First-principles data

Calculations on orthorhombic AgAuIn2 (Amm2) with PET-OMat-S (machine-learned potential) yield an E_f of -0.13 eV atom⁻¹. With r²SCAN, we obtain for rhombohedral GaTeY2 (R-3m) an E_f of -1.14 eV atom⁻¹. Calculations on Co3In2Ge (Cmmm) with LDA yield an E_f of 0.03 eV atom⁻¹. Calculations on TiNiAl4 (Amm2) with r²SCAN yield an E_f of -0.40 eV atom⁻¹. With PET-OMat-S (machine-learned potential), we obtain for tetragonal GaMgSc2 (P4/mmm) (remark: doubtful: it relaxed to a cell whose proportions differ from the given one's by over 8%) an E_f of -0.33 eV atom⁻¹. With HSE06, we obtain for trigonal Co4Fe3Ge2 (P-3m1) (remark: doubtful) an E_f of -0.31 eV atom⁻¹. With LDA, we obtain for Ta3Au2 (I4/mmm) (remark: doubtful: it includes the strain energy of another functional's geometry) an E_f of -0.16 eV atom⁻¹. With LDA, we obtain for cubic AuSbSn (F-43m) an E_f of -0.08 eV atom⁻¹.